Calculated properties

| crystal | symmetry | theory | result |
|---|---|---|---|
| vanadium osmium silicide V₃Os₅Si | R3̄ | r2SCAN | volume 13 Å³/atom |
| V4O3(PO4)2 | P-1 | r2SCAN | formation energy -2.6 eV/atom |
| lead osmium oxide PbOs₂O₆ | Pnma | r2SCAN | largest atomic moment 0.94 μB; magnetisation 0.00 T; lead of parallel spins over the best other order -192 meV per magnetic atom |
| intermetallic TiVRuGa | F4̄3m | r2SCAN | density 7.80 g/cm³; energy above competing phases 66 meV/atom; cohesive energy 5.13 eV/atom; states at Fermi level 0.71 per eV per atom |
| B2 TiOs | Pm3̄m | PBE | density 13.35 g/cm³; energy above competing phases -359 meV/atom; cohesive energy 7.55 eV/atom; states at Fermi level 0.19 per eV per atom |
| lithium tetrahydridoborate (LiBH₄) | P2₁ | r2SCAN | volume 8 Å³/atom |
| strontium manganese rhenium oxide Sr₃Mn₂Re₂O₁₂ | P2₁ | r2SCAN+U | density 6.16 g/cm³; energy above competing phases 7 meV/atom |
| Ni₄S₃Br₂ | R3̄m | r2SCAN+rVV10 | density 5.40 g/cm³; energy above competing phases 24 meV/atom; cohesive energy 4.08 eV/atom |
| TiNbCl6 | Fdd2 | PBE | largest atomic moment 1.08 μB; magnetisation 0.18 T; lead of parallel spins over the best other order 36 meV per magnetic atom |
| intermetallic Cs₄Pb₂Sn₃ | P2₁ | r2SCAN | formation energy -0.3 eV/atom |
| Hg₇O₆Cl₂ | P1̄ | r2SCAN | formation energy -0.5 eV/atom |
| silver copper chloride AgCuCl₂ | P3m1 | r2SCAN+rVV10 | formation energy -0.6 eV/atom |